Computed values

At the ωB97M-V/SMD//B3LYP-D4 with no outer waters level, aqueous [Si(C4H3O6)(OH)3]²⁻ (trigonal bipyramidal, singlet, ligand bound by 1 alcohol O and 1 carboxyl O, protonated at alcohol O; ligand, in any protonation state: L-tartrate) shows a Wiberg bond order from Si to the ligand's alcohol O of 0.66, a Si–ligand Wiberg bond order (carboxyl O donor) of 0.36, a smallest WBI between Si and coordinated OH⁻ of 0.63 and a maximum Si–OH Wiberg bond index of 0.69.